Q: What does AM05 give for a sheet of InGaSeTe (remark: doubtful)?
A: The electron affinity is 4.32 eV.

Q: What does EAM (force field) give for TiWMo2Al12 in No. 2?
A: The shear modulus (Hill average) is 24.61 GPa, the Young's modulus (Hill average) is 65.36 GPa and the highest zone-centre vibration of the computed cell is 284.9 cm⁻¹.

Task: estimate the PBEsol result for a neutral Sr vacancy in SrSiO3 in Pm-3m (40-atom cell, from the pure elements).
Answer: formation energy 8.28 eV

Q: What does r²SCAN+D3(BJ) give for a substitutional germanium impurity at the gallium site in GaS in No. 166 (under +2.4% of biaxial strain in the (0001) plane, 1 in 14)?
A: The calculated gap between filled and empty levels is 0.000 eV.

Task: estimate the PET-OMAD-S (machine-learned potential) result for TiMoC in No. 156 (remark: without LO-TO splitting).
Answer: highest zone-center phonon frequency 672 cm⁻¹

Task: estimate the PBEsol result for a substitutional arsenic impurity at the silicon site in epsilon-FeSi in No. 198 (1 in 16).
Answer: net spin moment of the cell 1 μB and largest spin moment on one atom 0.141 μB

Task: estimate the r2SCAN result for SnBiSbTe4 in No. 160 (remark: doubtful: it includes the strain energy of another functional's geometry).
Answer: formation energy -0.21 eV per atom

Task: estimate the PBE result for a substitutional lanthanum impurity at the barium site (site 1 of 2) in NaBa3Ru2O9 in No. 194 (1 in 6) (remark: not the ground state).
Answer: lattice constant a 5.956 Å, lattice constant c 14.13 Å, mean distance from the doped site to its 12 nearest neighbours 2.908 Å and change in volume per atom -2.364 %

Q: What does PBE give for the (101) face of TiV4Si3 in No. 140 (10.6 Å film)?
A: The work function is 4.18 eV.

Q: What does PBE0@PBE give for the (001) face of scheelite-type NaO4I in No. 88 (8.8 Å film)?
A: The electron affinity is 4.77 eV.

Q: What does PBE+D3(BJ) give for HfSnZr2S8 in No. 10 (remark: doubtful: the gap is so narrow that the bands may be crossed or inverted)?
A: The calculated band gap is 0.10 eV.

Task: estimate the PBE+D4 result for ordered AlP0.5Sb0.5 in No. 31.
Answer: calculated band gap 0.45 eV

Q: What does LDA give for a neutral lead vacancy (next to 2 Se and 4 Te) in ordered PbSe0.5Te0.5 in No. 99 (32-atom cell, from the pure elements)?
A: The formation energy is 1.95 eV.

Task: estimate the PBE result for a neutral arsenic antisite on the ruthenium site in RuAsP in No. 31 (24-atom cell, from the pure elements) (remark: doubtful: it includes the strain energy of another functional's geometry).
Answer: formation energy 4.25 eV

Task: estimate the PBEsol result for a substitutional bismuth impurity at the selenium site in ordered Mg0.5Cd0.5Se in No. 122 (1 in 16).
Answer: lattice constant a 6.010 Å, lattice constant c 12.25 Å, mean distance from the doped site to its 4 nearest neighbours 2.827 Å and change in volume per atom 1.802 %

Task: estimate the r2SCAN result for the (100) surface of Ti2SiGe in Pmn21 (7.3 Å film).
Answer: surface energy 1.75 J/m²

Task: estimate the PBEsol result for InSc2N3 in No. 38.
Answer: density 4.994 g/cm³, mean distance to the nearest neighbour 2.137 Å, lattice constant a 4.563 Å, lattice constant b 3.718 Å, lattice constant c 19.35 Å and mean distance from Sc to its 4 nearest neighbours 2.172 Å

Task: estimate the PBE result for a neutral Al-on-C antisite in Ti2AlC MAX phase in P63/mmc (32-atom cell, from the pure elements).
Answer: formation energy 6.08 eV

Q: What does HSE06@PBE give for the (10-10) surface of Cd2SSe in P63mc (7.3 Å film)?
A: The calculated band gap is 1.88 eV.

Task: estimate the PET-MAD-S 1.6 (machine-learned potential) result for ordered Hf0.5Ti0.5Si0.5Ge0.5 in No. 6.
Answer: bulk modulus 130 GPa

Task: estimate the PBEsol result for ordered Sc0.2In0.2Ga0.2Al0.4N in No. 8.
Answer: volume 12.2 Å³ per atom

Task: estimate the LDA result for Ga4SeS2Te3 in Cm (remark: doubtful: it includes the strain energy of another functional's geometry).
Answer: formation energy -0.24 eV per atom

Task: estimate the HSE06@PBE result for the (11-20) face of CaCdF4 in No. 166 (3.8 Å film).
Answer: ionization potential 9.15 eV

Task: estimate the PBE result for the (100) face of SnSi2Ge3 in No. 119 (8.1 Å film, hydrogen-capped).
Answer: electron affinity 3.51 eV

Q: What does PBE give for Al4BAs5 in R3m?
A: The volume is 21.9 Å³ per atom.

Q: What does HSE06 give for the (010) surface of TiO2 in Pnma (3.8 Å film)?
A: The electron affinity is 3.69 eV.
In experiments on TiO2 (phase not stated), the electron affinity is 4.1 eV.

Task: estimate the PBE result for TaNb2WO8 in No. 35 (remark: doubtful: it includes the strain energy of another functional's geometry).
Answer: formation energy -2.37 eV per atom

Task: estimate the PBE result for BaAgCuO2 in No. 15.
Answer: elastic Debye temperature 220.9 K

Task: estimate the PET-OMAD-S (machine-learned potential) result for ordered Sc0.5In0.125Al0.125Ga0.25N in No. 10.
Answer: bulk modulus 180 GPa

Q: What does PBEsol give for a two-dimensional (2D) nanosheet of Na2ReIBr5?
A: The electron affinity is 5.13 eV.

Task: estimate the PBE+D3 result for a neutral germanium antisite on the tin site (next to 3 Si and 1 Sn) in Sn3GeSi2 in No. 156 (24-atom cell, from the pure elements) (remark: doubtful: it includes the strain energy of another functional's geometry).
Answer: formation energy -0.07 eV

Q: What does vdW-DF-C09 give for a sheet of AuBiAsCl in R3m (1 layer) (remark: doubtful)?
A: The work function is 5.18 eV.